Computed values

β-quartz SiO2 | optB88-vdW (remark: doubtful: it includes the strain energy of another functional's geometry) | energy per atom referenced to the I4/mmm structure: -35.47 meV/atom
WN (Fm-3m) | PET-OMAD-S (machine-learned potential) | energy per atom referenced to the I4/mmm structure: 401.0 meV/atom
BaS2 (Cmce) | SevenNet-l3i5+D3(BJ) (machine-learned potential) | energy per atom referenced to the I4/mmm structure: 2.05 meV/atom
Fe2Ni (P-3m1) | MACE-MPA-0 (machine-learned potential) | energy per atom referenced to the I4/mmm structure: 62.01 meV/atom